DFT results

When Ti2FeH2 [I4/mmm] is calculated with MS-PBEl, the density of states within about 0.2 eV of the Fermi level is 0.240 states/eV per atom.

We ran optB88-vdW on NiCuGaAl [F-43m] and found that its volume is 12.7 Å³/atom.